Computed values

[PBEsol ΔSCF on r2SCAN geometries] monoclinic HfO2, Al-Lu pair (Al(Hf)–Lu(Hf)), charge -2, atom: Lu with 7 O at 2.14 to 2.41 Å, part of the defect (remark: such values missed their lab check, which had only other elements): core-level Lu 4d binding-energy shift (relative to Lu on Hf's site at charge -1) = 0.01 eV